Simulation summary

When an As dangling bond (backed by one As, one Ga and one In) with added Cl near the interface of Al2O3 on As-terminated In0.5Ga0.5As(001) (interface 1 (Al2O3 on the upper As-terminated In0.5Ga0.5As(001) face), 0.9 Å into the In0.5Ga0.5As) is calculated with HSE06 hybrid DFT (remark: one site in one model; the passivant doesn't stay bonded at the defect; the defect moves or rebonds away from this site; this method missed its lab check), the isotropic part of the 75As hyperfine tensor at the atom with the largest spin, charge state -1 is 60.5 MHz.